First-principles data

Compound	Space group	Method	Result
orthorhombic Hf2Mn4Si3	Amm2	r2SCAN	density 8.22 g/cm³; cohesive energy 4.93 eV/atom; states at Fermi level 0.428 per eV per atom
V2OF3	Amm2	r²SCAN+U	density 4.15 g/cm³
monoclinic Li3Al2CrO6	C2/m	r2SCAN	density 3.73 g/cm³; energy above competing phases 6 meV/atom; cohesive energy 5.48 eV/atom
MnCu2	Fd-3m	PBE	net moment 0.00 μB per atom